Calculated properties

At the PBEsol level, Co2MnSb (Fm-3m) (on the lattice of Co2MnGa) shows a density of states within about 0.2 eV of the Fermi level of 0.947 states/eV per atom, a mean Fermi velocity of 2.407 10⁵ m/s, a spin polarisation near the Fermi level of -53.24 % and a largest spin moment on one atom of 3.140 μB. According to revTPSS, TiCu (Amm2) ([100] axis strained uniaxially by -1%) has a density of states within about 0.2 eV of the Fermi level of 1.019 states/eV per atom. At the GFN1-xTB (tight binding) level, Si2CGe (R3m) shows a density of states within about 0.2 eV of the Fermi level of 0.120 states/eV per atom. At the PBE level, orthorhombic WP ([100] axis strained uniaxially by +0.5%) shows a density of states within about 0.2 eV of the Fermi level of 0.421 states/eV per atom, an energy relative to the unstrained cell of 0.274 meV/atom and a uniaxial stress, positive in tension of 1.140 GPa. According to PBEsol, TiW2CN2 (P-6m2) has a density of states within about 0.2 eV of the Fermi level of 0.247 states/eV per atom, a Drude plasma energy (mean over directions) of 2.563 eV, a Drude plasma energy (in the basal plane) of 2.997 eV, a Drude plasma energy (along c) of 1.318 eV, a resistivity times mean free path, ρλ (mean over directions) of 25.87 10⁻¹⁶ Ω m² and a resistivity times mean free path, ρλ (in the basal plane) of 18.76 10⁻¹⁶ Ω m². At the PBEsol level, TaNbS5 (I4mm) shows a density of states within about 0.2 eV of the Fermi level of 0.437 states/eV per atom. At the PBE level, PtPdGeSi (P2_1/m) (-1% isotropic strain within the (100) plane) shows a density of states within about 0.2 eV of the Fermi level of 0.261 states/eV per atom. According to SCAN, In2AlP2Sb (I4mm) has a density of states within about 0.2 eV of the Fermi level of 0.316 states/eV per atom. At the WC level, TiV (R-3m) shows a density of states within about 0.2 eV of the Fermi level of 1.739 states/eV per atom and a mean Fermi velocity of 3.344 10⁵ m/s. According to LDA, a two-dimensional crystal of ReWSe4 has a density of states within about 0.2 eV of the Fermi level of 0.229 states/eV per atom. According to PBE+U, delafossite CoPdO2 (R-3m) has a density of states within about 0.2 eV of the Fermi level of 0.943 states/eV per atom and a mean Fermi velocity of 2.025 10⁵ m/s. At the rev-vdW-DF2 level, VSe2 (P-3m1) (at 3 gigapascals) shows a density of states within about 0.2 eV of the Fermi level of 0.788 states/eV per atom and a mean Fermi velocity of 3.077 10⁵ m/s. According to r²SCAN, Ta2W2Mo3 (C2/m) (-1.6% isotropic strain within the (001) plane) has a density of states within about 0.2 eV of the Fermi level of 0.431 states/eV per atom, an energy relative to the unstrained cell of 9.676 meV/atom and a mean in-plane stress, positive in tension of -5.655 GPa. According to PBEsol, LaGaSe3 (Imma) (remark: doubtful) has a density of states within about 0.2 eV of the Fermi level of 0.108 states/eV per atom. At the r2SCAN+SOC level, rutile-type IrO2 ([110] axis strained uniaxially by -1%) shows a density of states within about 0.2 eV of the Fermi level of 0.449 states/eV per atom, an energy relative to the unstrained cell of 1.576 meV/atom and a uniaxial stress, positive in tension of -4.764 GPa. At the PBEsol level, In2GaNAs2 (Imm2) shows a density of states within about 0.2 eV of the Fermi level of 0.090 states/eV per atom. At the PBEsol level, a two-dimensional crystal of HfZrSe2Te2 (in-plane ε_xx = ε_yy = +3%) (remark: doubtful) shows a density of states within about 0.2 eV of the Fermi level of 0.136 states/eV per atom. According to rev-vdW-DF2, La2CoAlO6 (P4/mmm) has a density of states within about 0.2 eV of the Fermi level of 0.309 states/eV per atom, a spin polarisation near the Fermi level of -58.93 % and a largest spin moment on one atom of 0.480 μB. According to WC, Ge3Sn (R3m) has a density of states within about 0.2 eV of the Fermi level of 0.088 states/eV per atom. According to PBEsol, Pd5TlAs (P4/mmm) (+1% uniaxial strain along [100]) has a density of states within about 0.2 eV of the Fermi level of 0.153 states/eV per atom, an energy relative to the unstrained cell of 0.574 meV/atom and a uniaxial stress, positive in tension of 1.138 GPa. At the PBEsol level, Fe2CoPd (P4/mmm) shows a density of states within about 0.2 eV of the Fermi level of 0.727 states/eV per atom, a mean Fermi velocity of 3.384 10⁵ m/s, a spin polarisation near the Fermi level of -59.45 % and a largest spin moment on one atom of 2.796 μB. At the PBEsol level, delta1-MoN ([1-100] axis strained uniaxially by +1%) shows a density of states within about 0.2 eV of the Fermi level of 0.537 states/eV per atom, a mean Fermi velocity of 6.329 10⁵ m/s, an energy relative to the unstrained cell of 1.649 meV/atom and a uniaxial stress, positive in tension of 5.376 GPa. At the PBEsol level, Al4NPSb2 (R3m) shows a density of states within about 0.2 eV of the Fermi level of 0.229 states/eV per atom. According to LDA, Sn3Bi2 (Pn-3m) (remark: doubtful) has a density of states within about 0.2 eV of the Fermi level of 0.312 states/eV per atom. According to r²SCAN, WRuC (R3m) has a density of states within about 0.2 eV of the Fermi level of 0.578 states/eV per atom and a mean Fermi velocity of 3.526 10⁵ m/s. According to PBE, CrPbO4 (Cmmm) (+1% isotropic strain within the (001) plane) has a density of states within about 0.2 eV of the Fermi level of 0.375 states/eV per atom, a spin polarisation near the Fermi level of 95.84 % and a largest spin moment on one atom of 1.833 μB. According to PBE, η-Hf3N2 (R-3m) (+2% uniaxial strain along [0001], other dimensions held) has a density of states within about 0.2 eV of the Fermi level of 0.328 states/eV per atom, an energy relative to the unstrained cell of 6.527 meV/atom and a uniaxial stress, positive in tension of 7.390 GPa. At the PBEsol level, Fe4Co (R-3m) (-3.6% biaxial strain parallel to (0001), zero out-of-plane strain) (remark: doubtful) shows a density of states within about 0.2 eV of the Fermi level of 1.477 states/eV per atom, an energy relative to the unstrained cell of 72.01 meV/atom and a mean in-plane stress, positive in tension of -35.72 GPa. According to PBE, CdSe (Fm-3m) (under uniaxial strain of +3.6% in the [111] direction, other dimensions fixed) (remark: doubtful) has a density of states within about 0.2 eV of the Fermi level of 0.188 states/eV per atom. At the PBE level, GeSi3C3Sn (Pmm2) ([100] axis strained uniaxially by -1.5%) shows a density of states within about 0.2 eV of the Fermi level of 0.160 states/eV per atom and a uniaxial stress, positive in tension of -3.871 GPa. According to rev-vdW-DF2, a two-dimensional crystal of NbS2 has a density of states within about 0.2 eV of the Fermi level of 0.885 states/eV per atom and a mean in-plane Young's modulus of the sheet of 91.64 N/m. According to PBE, Hf3ZrN4 (C2/m) (-3% isotropic strain within the (010) plane) has a density of states within about 0.2 eV of the Fermi level of 0.299 states/eV per atom and a mean in-plane stress, positive in tension of -16.85 GPa.